Computed values

## thermal-mode ALD of NiAl, step 1 NiCl₂, step 2 AlCl₃, step 3 H₂, on the Al-terminated NiAl(100) growth surface, doses: 10 Pa for 2 s then 100 Pa for 10 s then 100 Pa for 10 s, with 5 s purges
a mean-field microkinetic model on rev-vdW-DF2 (worse than guessing on published processes) results
remark: this model missed its lab check; growth may be false or begin too cold, as the functionals may put it too far downhill; growth from the precursor alone may be false; by-products leave only because the model's crowding weakens their binding; self-limited growth, off the film's composition; growth may be false, as a reactant would probably just condense
net Al growth per cycle (100 °C): 0.00 atoms/nm²
net Ni growth per cycle (100 °C): 3.1 atoms/nm²
net Al growth per cycle (200 °C): 0.00 atoms/nm²
net Ni growth per cycle (200 °C): 0.51 atoms/nm²

## Ni₂Al₃ film grown by thermal ALD from sequential Ni(CH₂CHCH₂)₂ and Al(CH₃)₃ exposures, in that order, on Al-terminated Ni₂Al₃(10-11), doses: 10 Pa for 2 s then 100 Pa for 10 s, with 5 s purges
a mean-field microkinetic model on rev-vdW-DF2 (worse than guessing on published processes) results
remark: this model missed its lab check; growth from the precursor alone may be false; the precursor already loosens a ligand as it lands; the model has no sink for the precursor's carbon, so any that stays limits growth; saturation is unsure, as dense layers rebuild the surface; the cycles deposit an excess of the co-reactant's metal, with solid C favoured; the co-reactant alone keeps depositing its own metal
net Al growth per cycle (400 °C): 3.7 atoms/nm²
net Ni growth per cycle (400 °C): 0.011 atoms/nm²